Calculated properties

| Crystal | Space group | System | Method | Remark | Result |
|---|---|---|---|---|---|
| Hf₂SiGeO₈ | Cmmm | 1 + 1 superlattice | GGA-PBE | - | m_h* (harmonic average over directions) 1.692 mₑ |
| Cu2ScGaO4 | P-3m1 | 1 + 1 superlattice | r2SCAN meta-GGA | doubtful | m_h* (harmonic average over directions) 1.435 mₑ |
| GaS | - | isolated sheet, two layers, turned 180°, S over Ga | PET-MAD-S 1.6+D3(BJ) (machine-learned potential) | - | interlayer binding energy E_b of the two sheets 0.304 J/m^2 |
| LuScPBi | P2₁/m | 2 + 2 superlattice | PET-OMat-S (machine-learned potential) | - | ΔH_f -1.07 eV atom⁻¹ |
| CoPd | P-6m2 | - | PBE+D2 | - | V/N 12.9 Å3/atom |
| ordered GaSe₀.₅S₀.₅ | - | isolated sheet, two layers, turned 180°, Se over Ga | DFT-LDA | doubtful | ionization potential 5.93 eV |
| Ag2CuAuPd2Sn2 | Pm | 1 + 1 superlattice | AM05 | doubtful: it relaxed to a cell whose proportions differ from the given one's by over 8% | near-Fermi-level density of states (DOS, window half-width ≈ 0.4 eV) 0.363 states/eV per atom |
| WSSe | - | isolated sheet, two layers, turned 180°, S over Se | DFT-LDA | doubtful | ionization potential 4.68 eV |